DFT results

crystal & symmetry & system & theory & remark & magnetic moment per atom [μB per atom] & experiment \\
\hline
RuRhCo₂ & P3m1, trigonal & - & DFT (PBEsol) & - & 0.74 & - \\
TiCuNiAl & P4mm, tetragonal & - & WC & - & 0.03 & - \\
Cr₂Se₂Te & - & two-dimensional structure, bilayer, one layer rotated by 180°, Te directly above Cr & r2SCAN+rVV10 & - & 1.21 & - \\
TaTiCo4Al2 & P4/mmm & 1 + 1 superlattice & revPBE & doubtful & 0.12 & - \\
CuCo₂Ge₂ & Pmma, orthorhombic & - & r2SCAN meta-GGA & - & 0.16 & - \\
CoCuIn & P3m1, trigonal & - & DFT (PBE) & - & 0.48 & - \\
CoCu & P4/mmm, tetragonal & 1/1 SL & DFT (PBEsol) & - & 0.89 & - \\
bcc Fe & Im-3m & - & WC & - & 2.15 & saturation moment per atom = 2.2 μB (bcc) \\